First-principles data

HSE06+D3(BJ)//r²SCAN+rVV10 predicts that a cluster of 6 Mo atoms on the bare (0001) surface of α-Al<sub>2</sub>O<sub>3</sub> (no reaction with the surface) (remark: the same calculation in r2SCAN+rVV10 missed its lab check; the flat form isn't level) has an energy of the heaped or upright form less the flat-lying form of 0.24 eV.